First-principles data

compound & symmetry & case & method & remark & result \\
\hline
Bi1 Fe1 O6 Ru1 Ti1 & R3 & - & PW91 & - & DOS near E_F (about ±0.4 eV) 0.575 states/eV per atom; DOS spin polarization near E_F -52.71 %; largest local spin magnetic moment μ_spin 3.597 Bohr magnetons \\
chromium(III) oxychloride (CrOCl) & Pmmn & sheet, 1-layer & hybrid DFT (HSE06) & - & valence band maximum below the vacuum level 7.61 eV \\
SnGeTe2 & Cm & (010) surface, 6.4 Å film & DFT-LDA & - & valence band maximum below the vacuum level 4.65 eV \\
S2 Se4 Zr3 & R3 & substitutional Sb impurity at the S site (site 2 of 2), 1 of 8 replaced & PBE+D3(BJ) & - & computed largest gap near E_F 0.287 eV; computed energy gap between occupied and unoccupied states 0.000 eV \\
Cd2 O6 Sn1 Ti1 & R3 & neutral Ti-site vacancy, pure-element reservoirs, 40-atom supercell & DFT (PBEsol) & - & formation energy 15.14 eV \\
Cu1 Mn2 Sn1(100) surface & Ama2 & d_slab = 6.4 Å & DFT (PBEsol) & - & average nearest-neighbor distance 2.590 Å; slab thickness d between the centres of the outermost atoms 4.754 Å; shortest interatomic contact 2.468 Å \\
beta-Ti3Au & Pm-3n & Ag substituting for Au, 25% Ag & DFT-LDA & - & DOS near E_F (about ±0.4 eV) 1.179 states/eV per atom \\
AgCd & P-6m2 & (11-20) surface, 6.0 Å film & DFT (PBE) & doubtful: it includes the strain energy of another functional's geometry & specific surface energy 0.64 J/m^2 \\
In3GaTeSe3 & P3m1 & S substituting for Te, 1 in 4 & r2SCAN+D3(BJ)-ATM+SOC & doubtful: it includes the strain energy of another functional's geometry & energy of substitution -0.91 eV \\
Al1 N4 Sc3 & C2/m & neutral Sc-site vacancy (site 2 of 2), pure-element reservoirs, 32-atom supercell & DFT-LDA & doubtful: it includes the strain energy of another functional's geometry & formation energy 9.60 eV \\
Al1 Ga4 In1 N6 & Cm & - & DFT (r2SCAN) & - & a 5.595 Å; unit cell dimension b 9.685 Å; unit-cell parameter c 5.239 Å; ρ 5.905 g/cc; average nearest-neighbor distance 1.935 Å; lattice parameter β (conventional cell) 90.06 ° \\
rubidium graphite (RbC8) & P6/mmm & - & DFT-LDA & - & a 4.923 Å; unit-cell parameter c 5.468 Å; ρ 2.627 g/cc; average nearest-neighbor distance 1.605 Å; shortest interatomic contact 1.421 Å \\
O8 Sn1 Zr3 & R-3 & - & DFT (PBEsol) & - & G_VRH 94.37 GPa; modulus of elasticity (Hill average) 249.5 GPa; Poisson's ratio (Hill) 0.322; longitudinal acoustic velocity (polycrystalline average) 7.575 km s⁻¹; transverse acoustic velocity v_T in polycrystalline form 3.880 km s⁻¹; Debye temperature derived from elastic moduli 573.5 K \\
Ge1 Pb1(110) surface & F-43m & d_slab = 4.6 Å & DFT (PBE) & - & specific surface energy 0.41 J/m^2 \\
Li1 O2 Ti1 & I4_1/amd & substitutional Zr impurity at the Ti site, 1 of 8 replaced & DFT (PBE) & - & energy of substitution 0.06 eV \\
Ca1 Cd1 F4(100) surface & C2/m & d_slab = 18.7 Å & PBEsol+D3 & - & conduction band minimum below the vacuum level 3.51 eV \\